DFT results

Compound & System & Functional & Remark & Result \\
\hline
Hf0.5Zr0.5O2 in the orthorhombic Pbcn structure with 6.25% Ce substitution on the cation sublattice & on a (111) polar-phase template at +3% epitaxial strain, in its own energetically favored orientation, one Hf15Zr15Ce2O64 quasirandom configuration & r2SCAN+rVV10 & - & effective number of nearest neighbors of Ce 5.9; average bond length of Ce 2.246 Å; effective number of nearest neighbors of Hf 5.8; average bond length of Hf 2.094 Å; effective number of nearest neighbors of Zr 5.8; average bond length of Zr 2.106 Å \\
antipolar orthorhombic (Pbca) ZrO2 with Ce on 12.5% of the cation sites, with the dopants filling adjacent cation planes in turn, normal to the polar phase's c axis & Zr28Ce4O64 supercell, zero stress & r2SCAN+rVV10 & - & effective number of nearest neighbors of Ce 6.8; average bond length of Ce 2.271 Å; effective number of nearest neighbors of Zr 6.8; average bond length of Zr 2.154 Å; effective number of nearest neighbors of O 3.4; average bond length of O 2.163 Å \\
antipolar o-HfO2 (Pbca) with Ce substituted at 6.25% of the cation sites & on a (111) polar-phase template at 0% epitaxial strain, in its own energetically favored orientation, one Hf30Ce2O64 quasirandom configuration & r2SCAN+rVV10 & - & effective number of nearest neighbors of Ce 6.8; average bond length of Ce 2.262 Å; effective number of nearest neighbors of Hf 6.9; average bond length of Hf 2.138 Å; effective number of nearest neighbors of O 3.4; average bond length of O 2.141 Å \\
tetragonal (P42/nmc) Hf0.5Zr0.5O2 with Ce on 12.5% of the cation sites & clamped to the polar phase's (111) plane at -2% biaxial strain, in its own lowest orientation, one quasi-random Hf14Zr14Ce4O64 cell & r2SCAN+rVV10 & the tetragonal cell is distorted, and is tetragonal only on average & effective number of nearest neighbors of Ce 7.4; average bond length of Ce 2.292 Å; effective number of nearest neighbors of Hf 6.4; average bond length of Hf 2.127 Å; effective number of nearest neighbors of Zr 6.5; average bond length of Zr 2.147 Å \\
tetragonal (P42/nmc) HfO2 with Ce on 9.38% of the cation sites & stress-free, one quasi-random Hf29Ce3O64 cell & r2SCAN+rVV10 & - & effective number of nearest neighbors of Ce 7.7; average bond length of Ce 2.299 Å; effective number of nearest neighbors of Hf 6.6; average bond length of Hf 2.143 Å; effective number of nearest neighbors of O 3.4; average bond length of O 2.157 Å \\
Ce-alloyed polar Pca2₁ ZrO2 with Ce on 6.25% of cation sites & on a (001) polar-phase template at 0% epitaxial strain, in its own energetically favored orientation, one Zr30Ce2O64 quasirandom configuration & r2SCAN+rVV10 & - & effective number of nearest neighbors of Ce 6.7; average bond length of Ce 2.266 Å; effective number of nearest neighbors of Zr 6.7; average bond length of Zr 2.149 Å; effective number of nearest neighbors of O 3.4; average bond length of O 2.153 Å \\
tetragonal (P42/nmc) ZrO2 doped with 37.5 at.% Ce (cation basis) & stress-free, Zr20Ce12O64 SQS supercell, one configuration & r2SCAN+rVV10 & - & effective number of nearest neighbors of Ce 7.6; average bond length of Ce 2.310 Å; effective number of nearest neighbors of Zr 6.8; average bond length of Zr 2.174 Å; effective number of nearest neighbors of O 3.5; average bond length of O 2.221 Å \\
P21/c-phase Hf0.5Zr0.5O2 with 12.5% of cation sites La, 6.25% of cation sites Ce and 3.12% of O sites vacant to compensate charge & stress-free, Hf13Zr13La4Ce2O62 SQS supercell, one configuration & r2SCAN+rVV10 & - & effective number of nearest neighbors of Ce 6.5; average bond length of Ce 2.273 Å; effective number of nearest neighbors of O 3.2; average bond length of O 2.156 Å \\
Pca2_1 HfO2:Ce (12.5% of cation sites) with the dopants placed in successive adjacent cation planes perpendicular to the polar phase's c axis & Hf28Ce4O64 supercell, zero stress & r2SCAN+rVV10 & - & effective number of nearest neighbors of Ce 6.8; average bond length of Ce 2.264 Å; effective number of nearest neighbors of Hf 6.8; average bond length of Hf 2.136 Å; effective number of nearest neighbors of O 3.4; average bond length of O 2.147 Å \\
Ce-alloyed polar Pca2₁ HfO2 with Ce on 12.5% of cation sites & stress-free, Hf28Ce4O64 SQS supercell, one configuration & r2SCAN+rVV10 & - & effective number of nearest neighbors of Ce 6.7; average bond length of Ce 2.267 Å; effective number of nearest neighbors of Hf 6.8; average bond length of Hf 2.136 Å; effective number of nearest neighbors of O 3.4; average bond length of O 2.146 Å \\
rutile TiO2 with 4 Ce for Ti in 8 formula units & one quasi-random cell, stress-free, space group P1 & r2SCAN+rVV10 & not checked against measurements; the rutile cell is partly reconstructed & effective number of neighbours coordinating cerium 6.2; largest cerium shift from the ideal position 0.62 Å; largest oxygen shift from the ideal position 0.92 Å \\
aluminum- and cerium-doped Pca2_1 Hf0.5Zr0.5O2 with the two dopants on 12.5% and 6.25% of the cation sites respectively and 3.12% of the O sites vacant for charge compensation & stress-free, Hf13Zr13Al4Ce2O62 SQS supercell, one configuration & r2SCAN+rVV10 & - & effective number of nearest neighbors of Ce 6.7; average bond length of Ce 2.275 Å; effective number of nearest neighbors of O 3.2; average bond length of O 2.096 Å \\